Computed values

Al_{Pb} in Pb2CdS2Se (I4/mmm, tetragonal) (1/10 substitution) was studied in DFT-LDA, where its electronic density of states near the Fermi level (within about 0.4 eV) equals 0.168 states/eV per atom.
Sc4Hf3Zr3Co4 (P-1, triclinic) was studied in WC, where its electronic density of states near the Fermi level (within about 0.4 eV) equals 1.145 states/eV per atom.
Li_{Pd} (site 2 of 3) in Fe6CoPd3Ni2 (P4mm, tetragonal) (8.33% Li doping) was studied in r²SCAN, where its electronic density of states near the Fermi level (within about 0.4 eV) equals 0.664 states/eV per atom, its spin polarization near the Fermi level equals -61.33 %, its net spin magnetisation per cell equals 89.88 μ_B and its maximum site-projected spin moment equals 3.213 μ_B.
Within HSE, I_{Te} in Pt2Te (P63/mmc, hexagonal) (1/8 substitution) is found to have an electronic density of states near the Fermi level (within about 0.4 eV) of 0.382 states/eV per atom.
Zr3Ir (I-42m) was studied in GGA-PBEsol, where its electronic density of states near the Fermi level (within about 0.4 eV) equals 1.126 states/eV per atom.
Within GGA-PBEsol, Ir_{Co} (next to 5 Co, 8 Fe and 1 Ni) in Fe6Co4PtNi (Amm2, orthorhombic) (1/12 substitution) is found to have an electronic density of states near the Fermi level (within about 0.4 eV) of 0.982 states/eV per atom, a spin polarization near the Fermi level of -51.53 % and a maximum site-projected spin moment of 2.747 μ_B.
Neutral C_{i} in Y8Si3Te4Se (R-3m, rhombohedral) (calculated in a cell of 32 atoms) was studied in rMS-RPBEl, where its electronic density of states near the Fermi level (within about 0.4 eV) equals 0.280 states/eV per atom.
Within rVV10, neutral V_{Zr} (site 1 of 2) in Hf2Zr2NbS10 (P3m1, trigonal) (calculated in a cell of 45 atoms) (remark: doubtful: the cells may differ in a second way, such as a distortion that only some of them made, so their differences needn't come from the stated change) is found to have an electronic density of states near the Fermi level (within about 0.4 eV) of 0.167 states/eV per atom.
La4Au3Pb (Pmm2, orthorhombic) was studied in HSE12s, where its electronic density of states near the Fermi level (within about 0.4 eV) equals 0.818 states/eV per atom.
Within r2SCAN+D3(BJ)-ATM, a neutral Hf vacancy in HfSbSe4 (C2/m) (36-atom cell) is found to have an electronic density of states near the Fermi level (within about 0.4 eV) of 0.471 states/eV per atom.
Pd8Zn3 (C2/m) was studied in GGA-PBEsol, where its electronic density of states near the Fermi level (within about 0.4 eV) equals 0.783 states/eV per atom.
Ni_{Pd} (site 3 of 5) in MnPd14Au (P4/mmm, tetragonal) (1/28 substitution) was studied in r²SCAN, where its electronic density of states near the Fermi level (within about 0.4 eV) equals 1.123 states/eV per atom, its spin polarization near the Fermi level equals -24.56 %, its net spin magnetisation per cell equals 18.12 μ_B and its maximum site-projected spin moment equals 4.328 μ_B.
Within GGA-PBEsol, neutral V_{Al} (next to 3 N) in GaAlNAs (Cm, monoclinic) (calculated in a cell of 36 atoms) is found to have an electronic density of states near the Fermi level (within about 0.4 eV) of 0.190 states/eV per atom.
Neutral V_{Ru} (next to 5 Rh and 7 Ru) in Ru4Rh3 (P63/m, hexagonal) (calculated in a cell of 28 atoms) was studied in HSE12s, where its electronic density of states near the Fermi level (within about 0.4 eV) equals 0.809 states/eV per atom.
Within v2-sregTM, FeCoPt2Ni3 (P2/m, monoclinic) is found to have an electronic density of states near the Fermi level (within about 0.4 eV) of 0.990 states/eV per atom, a spin polarization near the Fermi level of -63.55 % and a maximum site-projected spin moment of 2.919 μ_B.
ScCoGa3 (Pm-3m, cubic) was studied in HSE, where its electronic density of states near the Fermi level (within about 0.4 eV) equals 0.293 states/eV per atom.